We ran r2SCAN+rVV10 on the etch step (*O)3Si(OH) + H2O(g) → (*O)2Si(OH)2 + *OH (H2O breaking the Si-O back bond) on (101) α-cristobalite SiO2 bearing 4.9 NH2 groups per nm² (lateral cell size: 1.63 nm²) (remark: the surface is metastable, as it has a lower form) and found that its Si-O distance at the transition state (a bond that the reaction forms) is 1.77 Å, its O-H distance at the transition state (a bond that the reaction forms) is 1.26 Å, its O-H distance at the transition state (a bond that the reaction breaks) is 1.16 Å, its Si-O distance at the transition state (a bond that the reaction breaks) is 2.04 Å and its lower bound on the transition state's imaginary frequency is 807 cm-1.